{"formula": "gallium(III) antimonide", "sg": "No. 216", "case": "one-dimensional strain normal to (110), laterally clamped", "xc": "r2SCAN meta-GGA", "small-strain longitudinal modulus [GPa]": 104}
{"formula": "WC", "sg": "P-6m2", "case": "WC-type structure, in uniaxial strain normal to (0001), lateral lattice held", "xc": "r2SCAN meta-GGA", "small-strain longitudinal modulus [GPa]": 999}